Computed values

## ullmannite-type IrSbSe (space group P213), (001) surface, 9.3 Å film
HSE12 results
calculated band gap: 0.92 eV

## Pd5Ag4 (space group I4/mmm)
HSE06 results
calculated band gap: 0.00 eV

## BaSO4 (space group Pnma), (001) surface, 3.6 Å film
HSE06 results
calculated band gap: 5.91 eV

## Co-Cu-Pt-Ni compound Co4CuPt3Ni6 (space group P1)
HSE06 results
calculated band gap: 0.00 eV

## PdAu2Sn6, (100) film, about 10 Å thick (on the ordered crystal's own axes), with Pb for the outermost Sn
LDA results
calculated band gap: 0.00 eV

## HfTaNb (space group P3m1)
BEEF-vdW results
calculated band gap: 0.00 eV

## palladium platinum silicide (PdPt3Si4) (space group Pm)
r²SCAN results
calculated band gap: 0.00 eV

## iridium oxide (IrO3) (space group R-3c), (11-20) surface, d_slab = 4.8 Å
HSE06 results
calculated band gap: 0.00 eV